{"compound": "YCoF5", "space_group": "C2/c", "system": "neutral Co-on-Y antisite, 28-atom cell, from the pure elements", "method": "r2SCAN+rVV10", "formation energy E_f [eV]": 9.3}
{"compound": "Zr4Ni7Ge6", "space_group": "Im-3m", "system": "neutral Zr vacancy, 34-atom cell, from the pure elements", "method": "hybrid DFT (HSE06)", "remark": "doubtful: it includes the strain energy of another functional's geometry", "formation energy E_f [eV]": 3.0}
{"compound": "TiSi4C5", "space_group": "Cm", "system": "neutral C-on-Si antisite (site 4 of 4), 30-atom cell, from the pure elements", "method": "DFT-PBEsol", "formation energy E_f [eV]": 3.7}
{"compound": "Nb2Cr3Al", "space_group": "#166", "system": "V_Nb^{0}, relative to the pure elements, supercell of 24 atoms", "method": "DFT-PBEsol", "formation energy E_f [eV]": 4.9}
{"compound": "RbNiInCl6", "space_group": "#149", "system": "In_i^{0}, relative to the pure elements, supercell of 27 atoms", "method": "DFT (LDA)", "remark": "doubtful: it includes the strain energy of another functional's geometry", "formation energy E_f [eV]": 0.2}
{"compound": "La2InSi2", "space_group": "#127", "system": "La_In^{0}, relative to the pure elements, supercell of 30 atoms", "method": "r2SCAN+SOC", "formation energy E_f [eV]": 0.2}
{"compound": "La2Au3Ga5", "space_group": "P-4m2", "system": "neutral La-on-Ga antisite (site 1 of 4), 30-atom cell, from the pure elements", "method": "WC", "remark": "doubtful: it includes the strain energy of another functional's geometry", "formation energy E_f [eV]": -0.1}
{"compound": "Sr2MgPt4Ga3", "space_group": "#115", "system": "V_Ga^{0} (8-fold site), relative to the pure elements, supercell of 40 atoms", "method": "r2SCAN+SOC", "remark": "doubtful: it includes the strain energy of another functional's geometry", "formation energy E_f [eV]": 1.9}
{"compound": "Sn2GeS3Se3", "space_group": "P3m1", "system": "neutral Ge-on-Sn antisite (site 2 of 2), 36-atom cell, from the pure elements", "method": "r2SCAN+D3(BJ)-ATM+SOC", "remark": "doubtful: it includes the strain energy of another functional's geometry", "formation energy E_f [eV]": 0.8}
{"compound": "In4PAsSb2", "space_group": "#115", "system": "V_P^{0}, relative to the pure elements, supercell of 32 atoms", "method": "MS0", "remark": "doubtful: it includes the strain energy of another functional's geometry", "formation energy E_f [eV]": 2.3}
{"compound": "Pd2AuSn4", "space_group": "R-3m", "system": "neutral Sn-on-Au antisite, 28-atom cell, from the pure elements", "method": "OFR2", "remark": "doubtful: it includes the strain energy of another functional's geometry", "formation energy E_f [eV]": 0.5}
{"compound": "Tl2Cu2GeTe4", "space_group": "#42", "system": "V_Te^{0} (site 2 of 2), relative to the pure elements, supercell of 36 atoms", "method": "DFT (r2SCAN)", "formation energy E_f [eV]": 1.4}
{"compound": "Heusler HfCo2Ga", "system": "V_Hf^{0}, relative to the pure elements, supercell of 32 atoms", "method": "MACE-MPA-0 (machine-learned potential)", "formation energy E_f [eV]": 3.5}
{"compound": "TaPd9Ga2", "space_group": "#123", "system": "Ga_Ta^{0}, relative to the pure elements, supercell of 48 atoms", "method": "DFT-PBEsol", "formation energy E_f [eV]": 0.7}
{"compound": "Y4ZnN3", "space_group": "P63/mmc", "system": "neutral N interstitial, 48-atom cell, from the pure elements", "method": "r2SCAN+rVV10", "formation energy E_f [eV]": -1.3}
{"compound": "NaGeP", "space_group": "#160", "system": "V_P^{0}, relative to the pure elements, supercell of 48 atoms", "method": "DFT (LDA)", "remark": "doubtful: it includes the strain energy of another functional's geometry", "formation energy E_f [eV]": 2.4}